Task: estimate the HSE result for Ti on B's site in BN in F-43m (charge 0, spin 1/2, about D2d symmetry, nucleus: B with 4 N at 1.56 Å, 3.62 Å from the atom with the most spin, mean of 2 alike).
Answer: C<sub>Q</sub>(¹¹B) -0.05 MHz and Voronoi spin population of the atom 0.000 electrons